Calculated properties

compound, system, method, remark, Hf 4f7/2 relative binding energy (substrate line set to zero) [eV], initial-state part of BE(Hf 4f7/2) − BE(substrate Hf 4f7/2) [eV], Hf 4f7/2 core-level shift from the substrate line (final-state part only) [eV]
clean (001) face of HfO2 in the monoclinic phase, "surface Hf atom (bonded to 5 O, and to F of the adsorbate; 0.9 Å below the adsorbate-free surface's top heavy atom) beside intact adsorbed NF3, θ = 0.95 nm⁻²", r2SCAN ΔSCF on r2SCAN+rVV10 geometries, "its lab check passed, but had no case like this; the surface is metastable, as it has a lower form; at best metastable, as a reacted form is lower; less sure for a transition metal in a compound", 0.12, -0.06, 0.18